{"formula": "α-cristobalite SiO₂(101) at a hydroxyl coverage of 4.9 nm⁻² (one OH per silanol Si)", "case": "reaction O-H* + GaCl3 → O-GaCl2* + HCl (first ligand exchange), 1.63 nm² cell", "xc": "rev-vdW-DF2//r2SCAN+rVV10", "remark": "not checked against measurements", "adsorption energy before reaction (negative if bound) [eV]": -1.13, "reaction energy (from the separated reactants to the separated products) [eV]": -0.38, "reaction energy (from the separated reactants to the adsorbed products, before desorption) [eV]": -0.74, "desorption energy of the gaseous product [eV]": 0.36}